Simulation summary

formula & space group & case & method & remark & result \\
\hline
anti-CdI2-type Ta$_{2}$C & - & biaxially strained by -1.5% in the (10$\bar{1}$0) plane & MACE-MPA-0 (machine-learned potential) & - & strain energy E$_{s}$ 11.18 meV atom⁻¹; average in-plane stress (tensile positive) -8.865 GPa \\
PtCo3 & Pm-3m & -2.4% biaxial strain in the (110) plane & MEAM (force field) & - & strain energy E$_{s}$ 18.19 meV atom⁻¹; average in-plane stress (tensile positive) -10.79 GPa \\
Ca$_{5}$S$_{4}$Se & C2/m & under +1.5% shear between [001] and [010] & PET-OMat-S (machine-learned potential) & - & strain energy E$_{s}$ 0.697 meV atom⁻¹; τ 0.623 GPa \\
15R-ZnS & - & biaxially strained by +4.5% in the (0001) plane & PET-MAD-S 1.6 (machine-learned potential) & - & strain energy E$_{s}$ 35.53 meV atom⁻¹; average in-plane stress (tensile positive) 6.084 GPa \\
PbSn2Se3 & Immm & +0.75% biaxial strain in the (001) plane & PET-OMat-S (machine-learned potential) & - & strain energy E$_{s}$ 0.776 meV atom⁻¹; average in-plane stress (tensile positive) 0.586 GPa \\
Li$_{2}$Si$_{3}$O$_{7}$ & Pbcm & uniaxially strained by +1.6% along [100] & PET-OMat-S (machine-learned potential) & - & strain energy E$_{s}$ 0.819 meV atom⁻¹; stress along the uniaxial loading direction (positive for tension) 1.333 GPa \\
La$_{2}$CoNiCu$_{2}$Si$_{4}$ & P4mm & biaxially strained by +3% in the (110) plane & DFT-PBEsol & - & strain energy E$_{s}$ 17.28 meV atom⁻¹; average in-plane stress (tensile positive) 5.565 GPa \\
TaCo & Pm$\bar{3}$m & biaxially strained by -3% in the (001) plane & DFT (LDA) & not the ground state; doubtful & strain energy E$_{s}$ -11.37 meV atom⁻¹; average in-plane stress (tensile positive) 5.065 GPa \\
YScInN3 & Imm2 & +0.75% uniaxial strain along [001] & MS2 & - & strain energy E$_{s}$ 0.563 meV atom⁻¹; stress along the uniaxial loading direction (positive for tension) 2.240 GPa \\
Ca2Ti2As2OCl2 & I4/mmm & +1.5% biaxial strain in the (001) plane & PET-OMat-S (machine-learned potential) & - & strain energy E$_{s}$ 4.828 meV atom⁻¹; average in-plane stress (tensile positive) 2.572 GPa \\
Pd$_{2}$Si & P$\bar{6}$2m & biaxially strained by -2% in the (11$\bar{2}$0) plane & PET-OMAD-S (machine-learned potential) & - & strain energy E$_{s}$ 5.628 meV atom⁻¹; average in-plane stress (tensile positive) -3.234 GPa \\
SrIn2O4 & Ama2 & +0.75% biaxial strain in the (001) plane & PET-OMAD-S+D3(BJ) (machine-learned potential) & - & strain energy E$_{s}$ 0.669 meV atom⁻¹; average in-plane stress (tensile positive) 0.823 GPa \\
Ba$_{3}$Mg$_{3}$In$_{2}$Ga & P$\bar{6}$2m & biaxially strained by +3% in the (11$\bar{2}$0) plane & DFT-PBEsol & doubtful & strain energy E$_{s}$ 7.899 meV atom⁻¹ \\
TlCu$_{3}$Se$_{2}$ & C2/m & biaxially strained by +1.5% in the (001) plane & PET-MAD-S 1.6 (machine-learned potential) & - & strain energy E$_{s}$ 1.519 meV atom⁻¹; average in-plane stress (tensile positive) 0.826 GPa \\
HfZrI$_{4}$Cl$_{2}$ & C2 & biaxially strained by +1% in the (001) plane & optB88-vdW & - & strain energy E$_{s}$ 0.819 meV atom⁻¹; average in-plane stress (tensile positive) 0.363 GPa \\
CsRbK$_{2}$Sr$_{4}$Bi$_{4}$ & I4mm & under biaxial strain of +1.6% in the (001) plane, other dimensions fixed & PET-OMAD-S+D3(BJ) (machine-learned potential) & - & strain energy E$_{s}$ 2.229 meV atom⁻¹; average in-plane stress (tensile positive) 0.497 GPa \\